r2SCAN meta-GGA predicts that F trapped at a vacancy of Ti in TiC (Fm-3m) (F next to 5 Ti and 2 C, host C displaced off the lattice sites) (remark: rough, from a coarse k-mesh) has a defect relaxation volume of -0.6 Å^3.

HSE06 hybrid DFT predicts that the P–vacancy complex (P<sub>Si</sub>–V<sub>Si</sub>) in 3C-SiC (F-43m, cubic) (ground-state configuration along the migration path) (remark: a rival form or path lies close; not checked against measurements) has a relaxation volume of the defect with charge 0 of -9.4 Å^3.

r2SCAN meta-GGA gives the Ca–Cl complex (Ca<sub>Ga</sub>–Cl<sub>O</sub>) in monoclinic Ga<sub>2</sub>O<sub>3</sub> (global-minimum configuration found for each charge state) (remark: not checked against measurements) a ΔV<sub>rel</sub> (q = +2, E<sub>F</sub> = E<sub>V</sub>) of 19.1 Å^3 and a relaxation volume (charge state +2, electron reservoir at the CBM) of 33.6 Å^3.

r2SCAN meta-GGA gives the Al–Al complex (Al<sub>Hf</sub>–Al<sub>Hf</sub>) in monoclinic HfO<sub>2</sub> (P2<sub>1</sub>/c, monoclinic) (global-minimum configuration found for each charge state) (remark: not checked against measurements) a ΔV<sub>rel</sub> (q = -2, E<sub>F</sub> = E<sub>V</sub>) of -3.7 Å^3, a relaxation volume (charge state -2, electron reservoir at the CBM) of -5.4 Å^3, a ∂E^f/∂ε<sub>biax</sub>, (001) plane, tensile ε > 0, q = -2, E<sub>F</sub> = VBM of 240 meV/% and a dE^f/dε under [100] uniaxial tension, charge state -2, E<sub>F</sub> = E<sub>V</sub> of -38 meV/%.

r2SCAN meta-GGA gives the H–vacancy complex (H<sub>i</sub>–V<sub>Cu</sub>) in CuAl (C2/m, monoclinic) (V_Cu on Wyckoff 4i with nearest neighbor Al at 2.49 Å, β = 125°) an Ω<sub>rel</sub> (supercell size: 240 sites) of -2.2 Å^3, a shortest defect–Cu distance of 1.81 angstrom, a separation between the H defect and the vacancy center of 1.53 angstrom and a Bader charge of the H defect atom of -0.81 e.

r2SCAN meta-GGA predicts that migration of the Al vacancy in Ni<sub>2</sub>Al<sub>3</sub> (P-3m1, trigonal) (diffusion of the material's own atoms) has a relaxation volume Ω<sub>rel</sub> of the lowest-energy state of -4.8 Å^3 and a V<sub>rel</sub> (saddle point) of -2.3 Å^3.

HSEsol gives the Y–H complex (Y<sub>Hf</sub>–H<sub>i</sub>) in HfSiO<sub>4</sub> (I4<sub>1</sub>/amd, tetragonal) (global-minimum configuration found for each charge state) (remark: the pair may not be bound; not checked against measurements) a ΔV<sub>rel</sub> (q = -2, E<sub>F</sub> = E<sub>V</sub>) of 11.6 Å^3, a relaxation volume (charge state -2, electron reservoir at the CBM) of 4.4 Å^3, a ∂E^f/∂ε<sub>biax</sub>, (001) plane, tensile ε > 0, q = -2, E<sub>F</sub> = VBM of -164 meV/%, a minimum ∂E<sub>form</sub>/∂ε over orientations, uniaxial tension along [100] with lateral relaxation, charge state -2, Fermi level at E<sub>v</sub> of -105 meV/% and a maximum strain derivative of the defect formation energy over orientations, uniaxial tension along [100], charge state -2, Fermi level at the VBM of -50 meV/%.

DD-r2SCAN predicts that the Zn–F complex (Zn<sub>Ga</sub>–F<sub>i</sub>) in GaN (global-minimum configuration found for each charge state) (remark: the pair may not be bound; not checked against measurements) has a ΔV<sub>rel</sub> (q = -2, E<sub>F</sub> = E<sub>V</sub>) of 10.8 Å^3, a relaxation volume (charge state -2, electron reservoir at the CBM) of -1.3 Å^3, a ∂E^f/∂ε<sub>biax</sub>, (001) plane, tensile ε > 0, q = -2, E<sub>F</sub> = VBM of -168 meV/%, a minimum ∂E<sub>form</sub>/∂ε over orientations, uniaxial tension along [100] with lateral relaxation, charge state -2, Fermi level at E<sub>v</sub> of -64 meV/% and a maximum strain derivative of the defect formation energy over orientations, uniaxial tension along [100], charge state -2, Fermi level at the VBM of -53 meV/%.